Computed values

Formula  Space group  Theory  Result
O4TiZr  P2/c  the RPA on formation and cohesion (on r2SCAN's orbitals)  E_coh (RPA) 6.84 eV atom⁻¹
AsGa2Sb  Pna2_1  G0W0@r2SCAN (with r2SCAN's spin-orbit coupling added)  calculated minimum direct band gap (G0W0+SOC) 0.97 eV; calculated offset of the smallest direct gap above the band gap in G0W0 with SOC 0.00 eV
CaSn(CO3)2  P21/c  r2SCAN+rVV10  average volume per atom 13 Å³/atom
Cu2ZrRuO6  P21  r2SCAN  average volume per atom 11 Å³/atom